Calculated properties

RhPtCo3Al10 in Pm, neutral antisite platinum on the cobalt sublattice (PtCo) (next to 8 Al, 1 Co and 1 Rh), 30-atom supercell, referenced to the pure elements / DFT (PBE) (remark: doubtful: it includes the strain energy of another functional's geometry) / defect formation energy: -0.4 eV